{"formula": "Sn6ON7", "sg": "R3m", "xc": "DFT-r2SCAN", "E_form [eV atom⁻¹]": -0.05}
{"formula": "BaY2ReIrH12", "sg": "R3m", "xc": "DFT-r2SCAN", "E_form [eV atom⁻¹]": -0.48}
{"formula": "Sr2AgCu2V3O12", "sg": "I41/a", "xc": "DFT-r2SCAN", "E_form [eV atom⁻¹]": -2.25}
{"formula": "NaTiPdAgBi2", "sg": "I212121", "xc": "DFT-r2SCAN", "E_form [eV atom⁻¹]": -0.23}
{"formula": "La3Sc2Ga3O12 garnet", "xc": "DFT-r2SCAN", "E_form [eV atom⁻¹]": -3.22}
{"formula": "NiPd3", "sg": "I4/mmm", "xc": "DFT-r2SCAN", "E_form [eV atom⁻¹]": 0.02}
{"formula": "NaBa3Hf2Nb2O12", "sg": "P-4m2", "xc": "DFT-r2SCAN", "E_form [eV atom⁻¹]": -3.27}
{"formula": "BaMg(TeO3)2", "sg": "Pnma", "xc": "DFT-r2SCAN", "E_form [eV atom⁻¹]": -2.01}
{"formula": "NaGaGe3", "sg": "Pnma", "xc": "rev-vdW-DF2", "E_form [eV atom⁻¹]": -0.10}
{"formula": "Rb4Hf4Ge3O16", "sg": "P1", "xc": "r2SCANh", "E_form [eV atom⁻¹]": -2.74}
{"formula": "V13O16", "sg": "Cm", "xc": "DFT-r2SCAN", "E_form [eV atom⁻¹]": -2.39}
{"formula": "Mn2HF3", "sg": "P4/nmm", "xc": "r2SCAN+U", "E_form [eV atom⁻¹]": -2.14}
{"formula": "CoMnO3", "sg": "R-3", "xc": "r2SCAN+U", "E_form [eV atom⁻¹]": -1.68}
{"formula": "Ni2Ga3", "sg": "P-3m1", "xc": "DFT-r2SCAN", "E_form [eV atom⁻¹]": -0.43}
{"formula": "MgGe", "sg": "Pnma", "xc": "DFT-r2SCAN", "E_form [eV atom⁻¹]": -0.13}
{"formula": "AgGaSi2As2P2", "sg": "P-4", "xc": "DFT-r2SCAN", "E_form [eV atom⁻¹]": -0.19}